Simulation summary

rhombohedral GeSnSSe (R3m); HSE06@PBE (remark: doubtful: the step to a band edge, which was taken from another method's bands, may not hold here); calculated E_gap: 0.00 eV
orthorhombic ordered In0.5Al0.5P (Pmc21), (010) facet, 20.8 Å slab; PBE; EA: 3.89 eV
AuCrO2 (R-3m), neutral Cr-on-Au antisite, 28-atom cell; PBE; avg. 1NN radial relaxation around the defect (+ outward, − inward): -0.072 Å; maximum displacement of a host atom from its unrelaxed position: 0.072 Å
tetragonal ZrAl3, (100) facet, 4.0 Å slab; PBEsol; γ_surf: 1.87 J/m2
D03 Mn3Ge; PBEsol (remark: doubtful); magnetic moment: 0.26 μB/atom; vs experiment: Mn3Ge (D0_22, I4/mmm): saturation moment per atom 0.23 μB (298 K, composition Mn3.4Ge)
trigonal PtCrSb2 (P-3m1); MACE-MPA-0 (machine-learned potential); single-crystal elastic constant C44: 37.12 GPa; Poisson's ratio (Hill): 0.327; longitudinal wave speed c_L in a polycrystal: 3.675 km/s; polycrystalline transverse sound velocity: 1.864 km/s; Debye temperature from elastic constants: 226.1 K
Ti2HfCN2 (P-3m1); PBEsol; unit cell dimension a: 3.088 Å; unit-cell parameter c: 7.462 Å
orthorhombic LaTh3Zn2 (Fmm2), (110) facet, 4.8 Å slab; r²SCAN+SOC (remark: doubtful: it includes the strain energy of another functional's geometry); γ_surf: 1.07 J/m2